Ca3Mg2Pt3In (space group Amm2, No. 38) by r²SCAN → K_0 72 GPa
Y2PdAuAl4 (space group Amm2, No. 38) by r²SCAN → K_0 102 GPa
Ag5Ga (space group C2/m, No. 12) by r²SCAN → K_0 101 GPa
Ca3Au2Si3 (space group Cmcm, No. 63) by r²SCAN → K_0 49 GPa
Dy4Ni13C4 (space group Cmmm, No. 65) by r²SCAN → K_0 174 GPa
RbBe2F5 (space group C2, No. 5) by r²SCAN → K_0 20 GPa
MgFeB4 (space group Pbam, No. 55) by r²SCAN → K_0 207 GPa
Ca2Al3O5(OH)3 (space group Cmce, No. 64) by r²SCAN → K_0 94 GPa
AgMoSbO6 (space group P-31c, No. 163) by r²SCAN → K_0 80 GPa
Sc6Mg5Ge (space group Cmmm, No. 65) by r²SCAN → K_0 56 GPa
Ba3ScIrO6 (space group R-3c, No. 167) by r²SCAN → K_0 116 GPa
CuAl2Cl8 (space group P2_1/c, No. 14) by r2SCAN+rVV10 → K_0 11 GPa
InSn3 (space group I4/mmm) by r²SCAN → K_0 48 GPa
HoOCl (space group P4/nmm, No. 129) by r²SCAN → K_0 79 GPa
EuHg3 (space group P63/mmc) by r²SCAN → K_0 42 GPa
Ti3Co2Zn3 (space group P-62m, No. 189) by r²SCAN → K_0 135 GPa